r2SCAN predicts that nickel replacing silicon (NiSi) in ilmenite-type ZnSiO3 (1/14 substitution) has an a-axis lattice constant of 4.758 Å, a c lattice constant of 13.76 Å, a mean distance between the dopant and its 6 nearest neighbours of 1.866 Å and a change in cell volume per atom of 0.333 %.
r2SCAN predicts that gallium replacing aluminum (GaAl) in D03-ordered Fe3Al (1/8 substitution) has an a-axis lattice constant of 5.783 Å, a mean distance between the dopant and its 8 nearest neighbours of 2.500 Å and a change in cell volume per atom of 0.035 %.
r2SCAN gives carbon replacing nitrogen (CN) (next to 2 Nb, 1 Ti and 3 W) in orthorhombic TiNbW2N4 in Amm2, #38 (1/12 substitution) an a-axis lattice constant of 2.886 Å, a b of 5.638 Å, a c lattice constant of 10.01 Å, a mean distance between the dopant and its 6 nearest neighbours of 2.182 Å and a change in cell volume per atom of 0.301 %.
r2SCAN predicts that Sr2In in I4/mmm has an a-axis lattice constant of 4.103 Å and a c lattice constant of 14.56 Å.
r2SCAN gives Hf substituting for Sr in Sr4YSe5 in I4/m (1 in 16) an a-axis lattice constant of 9.633 Å, a c lattice constant of 6.105 Å, a mean distance between the dopant and its 6 nearest neighbours of 2.879 Å and a change in cell volume per atom of -2.345 %.
r2SCAN+rVV10 gives trigonal NiRe2O8 in P-3m1, #164 an a-axis lattice constant of 5.643 Å, a c lattice constant of 5.979 Å, a density of 5.631 g/cm³, a mean distance to the closest neighbouring atom of 1.747 Å and a mean layer spacing of 5.979 Å. Measurements on NiRe2O8 (P-3m1) find a = 5.669, c = 6.144 Å (trigonal).
r2SCAN predicts that nickel replacing ruthenium (NiRu) (site 1 of 2) in orthorhombic TiTaRu2 in Cmmm, #65 (1/12 substitution) has an a-axis lattice constant of 6.222 Å, a b of 18.65 Å, a c lattice constant of 3.095 Å, a mean distance between the dopant and its 14 nearest neighbours of 2.867 Å and a change in cell volume per atom of -0.576 %.
r2SCAN gives Zr substituting for Nb (next to 2 Al and 12 Nb) in Nb8Al in Fmmm (3.12% Zr) an a-axis lattice constant of 4.647 Å, a b of 9.801 Å, a c lattice constant of 14.17 Å, a mean distance between the dopant and its 14 nearest neighbours of 3.094 Å and a change in cell volume per atom of 0.668 %.
r2SCAN predicts that tin replacing titanium (SnTi) (next to 2 C and 4 N) in orthorhombic TiHfCN in Pmm2, #25 (1/8 substitution) has an a-axis lattice constant of 3.170 Å, a b of 4.465 Å, a c lattice constant of 6.358 Å, a mean distance between the dopant and its 6 nearest neighbours of 2.257 Å and a change in cell volume per atom of 1.757 %.
r2SCAN gives germanium replacing tin (GeSn) (12-fold site) in tetragonal Y2Sn3Sb in I41/amd, #141 (1/12 substitution) an a-axis lattice constant of 4.317 Å, a c lattice constant of 33.97 Å, a mean distance between the dopant and its 12 nearest neighbours of 3.403 Å and a change in cell volume per atom of -1.196 %.
PBEsol predicts that tetragonal USiSe in I4/mmm, #139 has an a-axis lattice constant of 3.851 Å, a c lattice constant of 15.87 Å, a density of 9.736 g/cm³, a mean distance to the closest neighbouring atom of 2.789 Å and a shortest interatomic distance of 2.723 Å. Experimentally, USiSe (tetragonal, P4/nmm) has a density of 8.98 g/cm³ (X-ray density).
r2SCAN predicts that silicon replacing platinum (SiPt) in L12 Pt3Al (4.17% Si substitution) has an a-axis lattice constant of 3.885 Å, a mean distance between the dopant and its 12 nearest neighbours of 2.713 Å and a change in cell volume per atom of -0.503 %.